{"compound": "BaYIn₂", "space_group": "P4/mmm", "method": "PET-OMat-S (machine-learned potential)", "volume per atom [A^3/atom]": 32.3}
{"compound": "Co₃AgPd₂Sb₆", "space_group": "R3̄", "method": "HSE12", "volume per atom [A^3/atom]": 18.7}
{"compound": "InGaAsP", "space_group": "P1", "method": "r²SCANh", "volume per atom [A^3/atom]": 25.3}
{"compound": "YHfSb", "space_group": "P4/nmm", "method": "LDA", "volume per atom [A^3/atom]": 23.6}